Relaxed structures from a DFT study of a neutral Sn atom on Ge's site in clean Ge(111)-2×2 with adatoms

They can include metastable forms and reference structures, such as a clean host or a free molecule. Learned potentials proposed many of the starting structures, and made any amorphous part.

A slab (Ge122H12Sn), relaxed in r2SCAN+rVV10 with the first 36 atoms held:
135
Lattice="13.8573 0 0 6.9286 12.0007 0 0 0 30" pbc="T T F"
H 4.619 0 6
H 11.548 0 6
H 1.155 2 6
H 8.083 2 6
H 4.619 4 6
H 11.548 4 6
H 8.083 6 6
H 15.012 6 6
H 4.619 8.001 6
H 11.548 8.001 6
H 8.083 10.001 6
H 15.012 10.001 6
Ge 4.619 0 7.54
Ge 11.548 0 7.54
Ge 1.155 2 7.54
Ge 8.083 2 7.54
Ge 4.619 4 7.54
Ge 11.548 4 7.54
Ge 8.083 6 7.54
Ge 15.012 6 7.54
Ge 4.619 8.001 7.54
Ge 11.548 8.001 7.54
Ge 8.083 10.001 7.54
Ge 15.012 10.001 7.54
Ge 0 0 8.357
Ge 6.929 0 8.357
Ge 3.464 2 8.357
Ge 10.393 2 8.357
Ge 6.929 4 8.357
Ge 13.857 4 8.357
Ge 3.464 6 8.357
Ge 10.393 6 8.357
Ge 6.929 8.001 8.357
Ge 13.857 8.001 8.357
Ge 10.393 10.001 8.357
Ge 17.322 10.001 8.357
Ge 13.861 0.009 10.791
Ge 3.456 2.001 10.792
Ge 10.393 2.001 10.805
Ge 6.934 4.009 10.791
Ge 13.861 3.992 10.791
Ge 3.464 6.001 10.804
Ge 10.383 6 10.791
Ge 6.932 7.995 10.792
Ge 13.861 8.008 10.792
Ge 10.393 10.001 10.804
Ge 17.311 10.002 10.791
Ge 13.862 11.994 10.791
Ge 2.309 0.001 11.625
Ge 9.238 -0.001 11.629
Ge 5.777 2 11.563
Ge 12.704 2 11.629
Ge 2.309 3.998 11.625
Ge 9.238 4.001 11.629
Ge 5.776 6 11.625
Ge 12.701 5.998 11.563
Ge 9.237 7.999 11.625
Ge 16.166 8.002 11.625
Ge 12.705 10.001 11.625
Ge 19.63 10.003 11.563
Ge 5.779 2 13.99
Ge 12.7 5.996 13.99
Ge 19.629 10.005 13.99
Ge 2.305 0.008 14.081
Ge 12.711 2 14.088
Ge 2.305 3.992 14.081
Ge 9.234 4.008 14.087
Ge 5.783 6 14.081
Ge 9.233 7.992 14.081
Ge 16.162 8.009 14.081
Ge 12.712 10.001 14.081
Ge 16.162 11.993 14.088
Ge 4.635 0.027 14.851
Ge 1.156 1.999 14.942
Ge 8.058 1.999 14.866
Ge 4.635 3.972 14.851
Ge 11.561 4.022 14.866
Ge 8.083 6.001 14.942
Ge 14.981 6 14.851
Ge 4.636 8.027 14.851
Ge 11.564 7.972 14.851
Ge 8.052 10 14.851
Ge 15.012 9.999 14.942
Ge 18.49 11.977 14.866
Ge 4.66 0.077 17.304
Ge 8.002 2.001 17.324
Ge 4.661 3.923 17.303
Ge 11.587 4.071 17.324
Ge 14.924 6.003 17.304
Ge 11.593 7.925 17.303
Ge 4.664 8.076 17.303
Ge 7.996 10 17.303
Ge 18.517 11.931 17.324
Ge 1.155 2.001 17.416
Ge 8.082 6.002 17.416
Ge 15.011 10.001 17.416
Ge 3.465 5.999 17.726
Ge 10.394 9.999 17.725
Ge 10.394 1.999 17.793
Ge 0.007 0.003 18.263
Ge 3.459 2 18.267
Ge 6.928 4.008 18.263
Ge 13.864 3.998 18.263
Ge 10.387 6.005 18.263
Ge 6.931 7.996 18.266
Ge 13.86 8.005 18.266
Ge 17.316 9.996 18.263
Ge 13.856 11.994 18.263
Ge 17.313 6.014 20.119
Ge 10.385 10.015 20.119
Ge 10.385 2.014 20.206
Ge 6.836 0.138 20.762
Ge 3.637 2.008 20.769
Ge 6.832 3.873 20.762
Ge 13.785 4.149 20.762
Ge 10.551 6.02 20.762
Ge 13.764 7.855 20.768
Ge 6.839 8.156 20.769
Ge 17.48 9.997 20.761
Ge 6.852 11.862 20.762
Ge 9.266 0.058 21.301
Ge 12.638 2.005 21.301
Ge 9.263 3.957 21.306
Ge 2.369 4.099 21.282
Ge 5.659 6.012 21.282
Ge 16.211 7.91 21.287
Ge 9.286 8.106 21.282
Ge 12.588 9.999 21.282
Ge 9.294 11.917 21.287
Ge 5.782 2.003 22.016
Ge 12.695 5.995 22.016
Ge 19.624 10.013 22.016
Ge 17.319 6.005 22.715
Ge 10.391 10.005 22.714
Sn 10.391 2.004 22.995

A slab (Ge122H12Sn), relaxed in r2SCAN+rVV10 with the first 36 atoms held:
135
Lattice="13.8573 0 0 6.9286 12.0007 0 0 0 30" pbc="T T F"
H 4.619 0 6
H 11.548 0 6
H 1.155 2 6
H 8.083 2 6
H 4.619 4 6
H 11.548 4 6
H 8.083 6 6
H 15.012 6 6
H 4.619 8.001 6
H 11.548 8.001 6
H 8.083 10.001 6
H 15.012 10.001 6
Ge 4.619 0 7.54
Ge 11.548 0 7.54
Ge 1.155 2 7.54
Ge 8.083 2 7.54
Ge 4.619 4 7.54
Ge 11.548 4 7.54
Ge 8.083 6 7.54
Ge 15.012 6 7.54
Ge 4.619 8.001 7.54
Ge 11.548 8.001 7.54
Ge 8.083 10.001 7.54
Ge 15.012 10.001 7.54
Ge 0 0 8.357
Ge 6.929 0 8.357
Ge 3.464 2 8.357
Ge 10.393 2 8.357
Ge 6.929 4 8.357
Ge 13.857 4 8.357
Ge 3.464 6 8.357
Ge 10.393 6 8.357
Ge 6.929 8.001 8.357
Ge 13.857 8.001 8.357
Ge 10.393 10.001 8.357
Ge 17.322 10.001 8.357
Ge 13.861 0.01 10.792
Ge 3.456 2.001 10.792
Ge 10.392 2.001 10.805
Ge 6.934 4.009 10.791
Ge 13.86 3.993 10.791
Ge 3.464 6.001 10.805
Ge 10.383 6 10.791
Ge 6.933 7.994 10.791
Ge 13.861 8.008 10.792
Ge 10.392 10.001 10.805
Ge 17.311 10.002 10.792
Ge 13.862 11.994 10.791
Ge 2.309 0.002 11.627
Ge 9.237 0 11.629
Ge 5.776 2 11.562
Ge 12.704 2.001 11.629
Ge 2.307 3.998 11.625
Ge 9.238 4.001 11.63
Ge 5.777 6 11.627
Ge 12.701 5.999 11.562
Ge 9.237 7.997 11.627
Ge 16.166 8.002 11.627
Ge 5.774 10.001 11.56
Ge 12.705 10.002 11.625
Ge 5.778 2.001 13.988
Ge 12.7 5.997 13.988
Ge 19.63 10.002 13.985
Ge 2.306 0.009 14.084
Ge 12.71 2.002 14.087
Ge 9.234 4.007 14.089
Ge 16.159 3.992 14.081
Ge 5.785 6 14.084
Ge 9.233 7.99 14.084
Ge 16.161 8.008 14.084
Ge 12.714 10.003 14.081
Ge 16.162 11.995 14.087
Ge 4.632 3.972 14.848
Ge 11.566 7.975 14.848
Ge 4.637 0.028 14.855
Ge 1.153 1.999 14.944
Ge 8.053 2 14.868
Ge 11.563 4.026 14.868
Ge 14.978 5.999 14.855
Ge 4.636 8.026 14.851
Ge 8.052 9.999 14.851
Ge 15.014 10.001 14.944
Ge 18.492 11.973 14.857
Ge 8.085 5.997 14.95
Ge 4.665 0.077 17.309
Ge 7.995 2.002 17.325
Ge 4.656 3.923 17.298
Ge 11.59 4.078 17.325
Ge 14.922 5.999 17.309
Ge 11.596 7.93 17.298
Ge 4.663 8.076 17.302
Ge 7.996 10 17.303
Ge 18.516 11.933 17.309
Ge 15.009 1.998 17.419
Ge 8.084 6 17.429
Ge 15.016 10.003 17.419
Ge 3.464 5.999 17.727
Ge 10.394 10 17.727
Ge 10.389 2.007 17.767
Ge 0.002 -0.001 18.265
Ge 3.456 1.999 18.264
Ge 6.916 4.005 18.27
Ge 13.862 3.993 18.277
Ge 10.395 6.014 18.27
Ge 6.931 7.996 18.265
Ge 13.863 8.007 18.264
Ge 17.322 9.999 18.265
Ge 13.861 11.993 18.277
Ge 17.276 6.024 20.12
Ge 10.396 10.053 20.121
Ge 10.449 1.904 20.16
Ge 6.857 0.15 20.781
Ge 3.609 2.003 20.766
Ge 6.705 3.867 20.762
Ge 13.764 4.137 20.781
Ge 10.62 6.128 20.762
Ge 13.783 7.877 20.766
Ge 6.844 8.148 20.765
Ge 17.504 9.972 20.763
Ge 6.862 11.828 20.763
Ge 9.31 0.031 21.304
Ge 12.64 1.953 21.304
Ge 16.21 4.097 21.283
Ge 5.619 6.025 21.289
Ge 16.21 7.921 21.293
Ge 9.295 8.147 21.288
Ge 12.597 10.011 21.284
Ge 9.286 11.924 21.293
Sn 9.267 3.951 21.429
Ge 5.732 1.985 22.033
Ge 12.737 6.029 22.033
Ge 5.778 9.993 22.028
Ge 17.298 6.006 22.721
Ge 10.399 10.024 22.72
Ge 10.477 1.854 22.78

A slab (Ge122H12Sn), relaxed in r2SCAN+rVV10 with the first 36 atoms held:
135
Lattice="13.8573 0 0 6.9286 12.0007 0 0 0 30" pbc="T T F"
H 4.619 0 6
H 11.548 0 6
H 1.155 2 6
H 8.083 2 6
H 4.619 4 6
H 11.548 4 6
H 8.083 6 6
H 15.012 6 6
H 4.619 8.001 6
H 11.548 8.001 6
H 8.083 10.001 6
H 15.012 10.001 6
Ge 4.619 0 7.54
Ge 11.548 0 7.54
Ge 1.155 2 7.54
Ge 8.083 2 7.54
Ge 4.619 4 7.54
Ge 11.548 4 7.54
Ge 8.083 6 7.54
Ge 15.012 6 7.54
Ge 4.619 8.001 7.54
Ge 11.548 8.001 7.54
Ge 8.083 10.001 7.54
Ge 15.012 10.001 7.54
Ge 0 0 8.357
Ge 6.929 0 8.357
Ge 3.464 2 8.357
Ge 10.393 2 8.357
Ge 6.929 4 8.357
Ge 13.857 4 8.357
Ge 3.464 6 8.357
Ge 10.393 6 8.357
Ge 6.929 8.001 8.357
Ge 13.857 8.001 8.357
Ge 10.393 10.001 8.357
Ge 17.322 10.001 8.357
Ge 0.005 0.009 10.791
Ge 3.455 2.001 10.791
Ge 10.393 2.001 10.805
Ge 6.933 4.008 10.791
Ge 13.862 3.993 10.791
Ge 3.464 6.001 10.805
Ge 10.383 6 10.791
Ge 6.933 7.993 10.791
Ge 13.861 8.01 10.791
Ge 10.393 10.001 10.805
Ge 17.311 10.002 10.791
Ge 13.861 11.994 10.791
Ge 2.31 0.001 11.628
Ge 5.774 2 11.563
Ge 12.705 2 11.627
Ge 2.309 3.998 11.628
Ge 9.237 4.001 11.628
Ge 5.776 5.999 11.628
Ge 12.703 6 11.56
Ge 9.237 7.998 11.627
Ge 16.166 8.002 11.626
Ge 5.774 10 11.56
Ge 12.704 10.001 11.628
Ge 16.165 11.999 11.628
Ge 5.774 2 13.989
Ge 12.703 6 13.985
Ge 5.774 10 13.985
Ge 2.306 0.009 14.085
Ge 12.713 2 14.084
Ge 2.306 3.991 14.085
Ge 9.232 4.008 14.085
Ge 5.784 5.999 14.085
Ge 9.233 7.992 14.084
Ge 16.162 8.009 14.083
Ge 12.713 10.002 14.085
Ge 16.161 11.993 14.085
Ge 4.636 0.027 14.86
Ge 1.155 1.999 14.947
Ge 8.051 1.999 14.86
Ge 4.636 3.971 14.859
Ge 11.563 4.027 14.853
Ge 8.084 5.999 14.947
Ge 14.981 5.999 14.852
Ge 4.636 8.027 14.852
Ge 11.564 7.973 14.852
Ge 8.053 10 14.852
Ge 15.013 9.999 14.947
Ge 18.492 11.973 14.852
Ge 4.663 0.077 17.316
Ge 7.994 2.001 17.316
Ge 4.663 3.923 17.315
Ge 11.59 4.079 17.305
Ge 14.922 6 17.305
Ge 11.593 7.924 17.305
Ge 4.664 8.078 17.305
Ge 7.994 10.003 17.305
Ge 18.52 11.923 17.305
Ge 1.154 2.001 17.422
Ge 8.083 6.002 17.422
Ge 15.012 10.001 17.422
Ge 10.395 1.998 17.725
Ge 3.464 6 17.725
Ge 10.393 9.998 17.725
Ge 13.858 0.004 18.267
Ge 3.458 2 18.276
Ge 6.932 4.006 18.275
Ge 13.858 3.997 18.266
Ge 10.389 6.002 18.267
Ge 6.931 7.998 18.266
Ge 13.86 8.003 18.267
Ge 17.318 9.999 18.267
Ge 13.861 11.995 18.275
Ge 10.395 2.014 20.119
Ge 17.31 6.022 20.118
Ge 10.382 10.007 20.118
Ge 6.874 0.096 20.777
Ge 3.569 2.009 20.777
Ge 6.869 3.914 20.777
Ge 13.748 4.159 20.767
Ge 10.578 6.025 20.767
Ge 13.771 7.836 20.767
Ge 6.846 8.175 20.767
Ge 17.508 9.994 20.767
Ge 20.673 11.852 20.767
Ge 9.315 0.079 21.268
Ge 12.595 2.005 21.289
Ge 9.311 3.936 21.272
Ge 16.19 4.111 21.268
Ge 5.667 6.036 21.267
Ge 16.214 7.919 21.293
Ge 9.289 8.097 21.289
Ge 12.596 9.974 21.268
Ge 9.258 11.905 21.272
Ge 12.701 6.003 22.037
Ge 19.63 10.004 22.037
Sn 5.773 2.003 22.281
Ge 10.391 2.004 22.709
Ge 17.32 6.005 22.708
Ge 10.39 10.005 22.709

A slab (Ge122H12Sn), relaxed in r2SCAN+rVV10 with the first 36 atoms held:
135
Lattice="13.8573 0 0 6.9286 12.0007 0 0 0 30" pbc="T T F"
H 4.619 0 6
H 11.548 0 6
H 1.155 2 6
H 8.083 2 6
H 4.619 4 6
H 11.548 4 6
H 8.083 6 6
H 15.012 6 6
H 4.619 8.001 6
H 11.548 8.001 6
H 8.083 10.001 6
H 15.012 10.001 6
Ge 4.619 0 7.54
Ge 11.548 0 7.54
Ge 1.155 2 7.54
Ge 8.083 2 7.54
Ge 4.619 4 7.54
Ge 11.548 4 7.54
Ge 8.083 6 7.54
Ge 15.012 6 7.54
Ge 4.619 8.001 7.54
Ge 11.548 8.001 7.54
Ge 8.083 10.001 7.54
Ge 15.012 10.001 7.54
Ge 0 0 8.357
Ge 6.929 0 8.357
Ge 3.464 2 8.357
Ge 10.393 2 8.357
Ge 6.929 4 8.357
Ge 13.857 4 8.357
Ge 3.464 6 8.357
Ge 10.393 6 8.357
Ge 6.929 8.001 8.357
Ge 13.857 8.001 8.357
Ge 10.393 10.001 8.357
Ge 17.322 10.001 8.357
Ge 0.005 0.008 10.792
Ge 3.45 2.001 10.79
Ge 10.393 2.001 10.806
Ge 6.932 4.009 10.792
Ge 13.862 3.993 10.792
Ge 3.464 6.001 10.806
Ge 10.383 6.002 10.792
Ge 6.935 7.989 10.79
Ge 13.864 8.014 10.79
Ge 10.393 10.001 10.806
Ge 17.312 10 10.792
Ge 13.861 11.993 10.792
Ge 2.309 0.001 11.631
Ge 5.768 2 11.552
Ge 12.705 2 11.629
Ge 2.308 3.999 11.631
Ge 9.237 4.002 11.628
Ge 5.775 6 11.631
Ge 12.705 6.005 11.552
Ge 9.238 7.999 11.631
Ge 16.167 8.002 11.631
Ge 5.777 9.996 11.552
Ge 12.704 10.001 11.631
Ge 16.166 11.998 11.629
Ge 5.76 2 13.974
Ge 12.71 6.012 13.974
Ge 5.781 9.988 13.974
Ge 2.304 0.008 14.09
Ge 12.713 2 14.087
Ge 2.304 3.993 14.091
Ge 9.233 4.009 14.086
Ge 5.783 6 14.091
Ge 9.234 7.992 14.091
Ge 16.163 8.009 14.09
Ge 12.712 10.001 14.091
Ge 16.162 11.992 14.087
Ge 8.034 1.999 14.838
Ge 11.573 4.043 14.838
Ge 18.502 11.956 14.839
Ge 4.636 0.027 14.862
Ge 4.636 3.971 14.862
Ge 14.98 6 14.862
Ge 4.636 8.028 14.862
Ge 11.565 7.972 14.862
Ge 8.052 10 14.862
Ge 1.155 1.999 14.951
Ge 8.084 5.999 14.951
Ge 15.013 10 14.951
Ge 4.668 0.077 17.319
Ge 7.972 2.001 17.291
Ge 4.669 3.924 17.318
Ge 11.603 4.097 17.291
Ge 14.92 5.996 17.319
Ge 11.589 7.919 17.318
Ge 18.517 8.083 17.319
Ge 7.992 10.007 17.319
Ge 18.532 11.904 17.292
Ge 1.155 2.001 17.428
Ge 8.082 6.002 17.428
Ge 15.011 10.001 17.428
Ge 10.394 1.998 17.553
Ge 3.465 5.999 17.735
Ge 10.394 9.999 17.734
Ge 13.86 0.012 18.292
Ge 3.461 2 18.277
Ge 6.938 4.008 18.291
Ge 13.859 3.989 18.291
Ge 10.382 5.996 18.291
Ge 6.93 7.998 18.276
Ge 13.859 8.003 18.277
Ge 17.31 10.004 18.292
Ge 13.866 11.993 18.291
Sn 10.384 2.016 20.086
Ge 17.313 6.014 20.129
Ge 10.386 10.015 20.128
Ge 6.834 0.138 20.804
Ge 3.632 2.008 20.779
Ge 6.83 3.873 20.804
Ge 13.785 4.151 20.804
Ge 10.553 6.022 20.804
Ge 13.767 7.859 20.778
Ge 6.842 8.151 20.779
Ge 17.482 9.994 20.805
Ge 6.854 11.859 20.805
Ge 2.372 4.101 21.296
Ge 5.655 6.013 21.296
Ge 16.212 7.905 21.301
Ge 9.287 8.11 21.295
Ge 12.584 9.997 21.296
Ge 9.298 11.914 21.301
Ge 9.249 0.027 21.412
Ge 12.674 2.004 21.413
Ge 9.245 3.99 21.421
Ge 5.765 2.003 22.045
Ge 12.705 6.01 22.045
Ge 5.776 9.996 22.046
Ge 17.319 6.004 22.724
Ge 10.391 10.004 22.724
Ge 10.391 2.004 22.815

A slab (Ge122H12Sn), relaxed in r2SCAN+rVV10 with the first 36 atoms held:
135
Lattice="13.8573 0 0 6.9286 12.0007 0 0 0 30" pbc="T T F"
H 4.619 0 6
H 11.548 0 6
H 1.155 2 6
H 8.083 2 6
H 4.619 4 6
H 11.548 4 6
H 8.083 6 6
H 15.012 6 6
H 4.619 8.001 6
H 11.548 8.001 6
H 8.083 10.001 6
H 15.012 10.001 6
Ge 4.619 0 7.54
Ge 11.548 0 7.54
Ge 1.155 2 7.54
Ge 8.083 2 7.54
Ge 4.619 4 7.54
Ge 11.548 4 7.54
Ge 8.083 6 7.54
Ge 15.012 6 7.54
Ge 4.619 8.001 7.54
Ge 11.548 8.001 7.54
Ge 8.083 10.001 7.54
Ge 15.012 10.001 7.54
Ge 0 0 8.357
Ge 6.929 0 8.357
Ge 3.464 2 8.357
Ge 10.393 2 8.357
Ge 6.929 4 8.357
Ge 13.857 4 8.357
Ge 3.464 6 8.357
Ge 10.393 6 8.357
Ge 6.929 8.001 8.357
Ge 13.857 8.001 8.357
Ge 10.393 10.001 8.357
Ge 17.322 10.001 8.357
Ge 0.005 0.009 10.792
Ge 3.455 2 10.792
Ge 10.393 2.001 10.805
Ge 6.933 4.009 10.792
Ge 13.86 3.993 10.79
Ge 3.464 6.001 10.805
Ge 10.384 6 10.791
Ge 6.932 7.993 10.791
Ge 13.862 8.009 10.792
Ge 10.393 10.002 10.804
Ge 17.312 10 10.79
Ge 13.861 11.994 10.792
Ge 2.309 0.001 11.628
Ge 5.774 2 11.565
Ge 12.705 2 11.629
Ge 2.307 3.998 11.623
Ge 9.238 4.002 11.629
Ge 5.776 6.001 11.629
Ge 12.703 6 11.562
Ge 9.238 7.999 11.623
Ge 16.166 8.002 11.628
Ge 5.774 10 11.562
Ge 12.704 10.001 11.629
Ge 16.166 11.998 11.623
Ge 5.775 2.001 13.991
Ge 12.703 6 13.988
Ge 5.774 10.001 13.988
Ge 2.306 0.008 14.086
Ge 12.713 2.001 14.087
Ge 9.234 4.009 14.087
Ge 16.159 3.992 14.078
Ge 5.784 6.001 14.087
Ge 9.234 7.993 14.077
Ge 16.162 8.01 14.086
Ge 12.712 10.001 14.087
Ge 16.163 11.989 14.078
Ge 4.636 0.028 14.86
Ge 1.158 2 14.947
Ge 8.058 1.994 14.851
Ge 4.628 3.974 14.851
Ge 11.564 4.027 14.858
Ge 8.087 6.005 14.945
Ge 14.982 5.999 14.854
Ge 4.635 8.027 14.858
Ge 11.562 7.972 14.853
Ge 8.053 9.997 14.853
Ge 15.012 10.002 14.947
Ge 18.491 11.974 14.854
Ge 4.662 0.076 17.316
Ge 7.999 1.996 17.302
Ge 4.656 3.925 17.302
Ge 11.593 4.078 17.313
Ge 14.926 6.001 17.307
Ge 11.586 7.919 17.305
Ge 18.519 8.079 17.312
Ge 7.993 9.995 17.306
Ge 18.518 11.926 17.307
Ge 1.158 2 17.423
Ge 8.086 6.006 17.42
Ge 15.009 10.005 17.422
Ge 10.396 2 17.742
Ge 3.464 6.003 17.741
Ge 10.392 9.996 17.728
Ge 6.93 4.002 18.225
Ge 0.004 0 18.257
Ge 6.931 -0.001 18.279
Ge 3.462 2.001 18.28
Ge 13.863 3.996 18.268
Ge 10.389 5.997 18.28
Ge 6.928 7.996 18.28
Ge 13.855 8.004 18.256
Ge 17.315 10.004 18.268
Ge 10.413 2.023 20.14
Ge 17.308 6.04 20.139
Ge 10.375 9.994 20.121
Ge 6.833 0.121 20.792
Ge 3.611 1.987 20.792
Ge 13.779 4.151 20.77
Ge 10.599 6.02 20.784
Ge 13.759 7.856 20.752
Ge 6.832 8.189 20.784
Ge 17.486 10.016 20.769
Ge 20.698 11.851 20.752
Sn 6.817 3.82 20.896
Ge 9.298 0.107 21.281
Ge 12.637 1.989 21.27
Ge 16.223 4.11 21.282
Ge 16.18 7.948 21.274
Ge 9.283 8.086 21.303
Ge 12.584 9.977 21.271
Ge 9.268 11.896 21.276
Ge 9.414 3.912 21.391
Ge 5.596 6.111 21.385
Ge 12.733 6.012 22.034
Ge 19.622 10.036 22.034
Ge 5.668 1.82 22.163
Ge 10.488 1.963 22.735
Ge 17.236 6.07 22.735
Ge 10.389 10.002 22.712

A slab (Ge122H12Sn), relaxed in r2SCAN+rVV10 with the first 36 atoms held:
135
Lattice="13.8573 0 0 6.9286 12.0007 0 0 0 30" pbc="T T F"
H 4.619 0 6
H 11.548 0 6
H 1.155 2 6
H 8.083 2 6
H 4.619 4 6
H 11.548 4 6
H 8.083 6 6
H 15.012 6 6
H 4.619 8.001 6
H 11.548 8.001 6
H 8.083 10.001 6
H 15.012 10.001 6
Ge 4.619 0 7.54
Ge 11.548 0 7.54
Ge 1.155 2 7.54
Ge 8.083 2 7.54
Ge 4.619 4 7.54
Ge 11.548 4 7.54
Ge 8.083 6 7.54
Ge 15.012 6 7.54
Ge 4.619 8.001 7.54
Ge 11.548 8.001 7.54
Ge 8.083 10.001 7.54
Ge 15.012 10.001 7.54
Ge 0 0 8.357
Ge 6.929 0 8.357
Ge 3.464 2 8.357
Ge 10.393 2 8.357
Ge 6.929 4 8.357
Ge 13.857 4 8.357
Ge 3.464 6 8.357
Ge 10.393 6 8.357
Ge 6.929 8.001 8.357
Ge 13.857 8.001 8.357
Ge 10.393 10.001 8.357
Ge 17.322 10.001 8.357
Ge 13.861 0.009 10.792
Ge 3.448 2.001 10.788
Ge 10.393 2.001 10.807
Ge 6.934 4.009 10.792
Ge 13.861 3.993 10.792
Ge 3.464 6.001 10.806
Ge 10.383 6 10.792
Ge 6.936 7.987 10.788
Ge 13.865 8.015 10.788
Ge 10.393 10.001 10.806
Ge 17.312 10.002 10.792
Ge 13.862 11.994 10.792
Ge 5.766 2 11.548
Ge 12.707 6.007 11.548
Ge 5.778 9.993 11.548
Ge 2.307 0 11.63
Ge 9.238 0 11.635
Ge 12.703 2 11.635
Ge 9.238 4 11.634
Ge 16.164 3.999 11.63
Ge 5.776 5.999 11.63
Ge 9.239 7.998 11.63
Ge 16.168 8.002 11.63
Ge 12.704 10.002 11.63
Ge 5.758 2 13.968
Ge 12.711 6.014 13.968
Ge 5.782 9.986 13.968
Ge 2.304 0.006 14.088
Ge 12.712 2 14.096
Ge 9.233 4.009 14.096
Ge 16.161 3.994 14.089
Ge 5.782 5.999 14.089
Ge 9.235 7.993 14.089
Ge 16.164 8.009 14.088
Ge 12.711 10.002 14.089
Ge 16.162 11.993 14.096
Ge 8.025 1.999 14.846
Ge 11.577 4.05 14.846
Ge 18.506 11.949 14.845
Ge 4.634 0.028 14.861
Ge 4.634 3.971 14.861
Ge 14.98 6.002 14.861
Ge 4.637 8.027 14.861
Ge 11.566 7.973 14.861
Ge 8.052 9.998 14.861
Ge 1.157 1.999 14.95
Ge 8.083 6.001 14.95
Ge 15.012 9.998 14.95
Ge 4.644 0.073 17.317
Ge 7.853 2.001 17.293
Ge 4.644 3.929 17.317
Ge 11.662 4.2 17.293
Ge 14.937 6.015 17.317
Ge 11.597 7.943 17.317
Ge 4.668 8.058 17.318
Ge 8.009 9.987 17.318
Ge 18.592 11.801 17.292
Ge 15.008 2.001 17.426
Ge 8.085 5.997 17.426
Ge 15.014 10.005 17.425
Sn 10.394 1.999 17.69
Ge 3.465 5.999 17.739
Ge 10.394 9.999 17.739
Ge 3.453 2 18.279
Ge 6.898 4.024 18.289
Ge 13.893 4.015 18.288
Ge 10.388 6.039 18.289
Ge 6.934 7.99 18.279
Ge 13.863 8.01 18.279
Ge 17.316 9.961 18.289
Ge 6.965 11.986 18.289
Ge 13.827 11.977 18.288
Ge 17.314 6.014 20.134
Ge 10.385 10.014 20.134
Ge 10.384 2.015 20.243
Ge 6.842 0.15 20.793
Ge 3.629 2.008 20.78
Ge 6.838 3.86 20.794
Ge 13.771 4.15 20.793
Ge 10.56 6.009 20.794
Ge 13.768 7.862 20.78
Ge 6.843 8.148 20.78
Ge 17.488 10.009 20.793
Ge 20.695 11.861 20.793
Ge 16.22 4.099 21.303
Ge 5.662 6.005 21.304
Ge 16.215 7.916 21.307
Ge 9.29 8.1 21.304
Ge 12.59 10.004 21.303
Ge 9.287 11.916 21.308
Ge 9.286 0.091 21.352
Ge 12.6 2.005 21.352
Ge 9.282 3.925 21.359
Ge 5.765 2.002 22.044
Ge 12.705 6.009 22.044
Ge 5.776 9.997 22.044
Ge 17.319 6.004 22.732
Ge 10.391 10.005 22.732
Ge 10.391 2.004 22.827
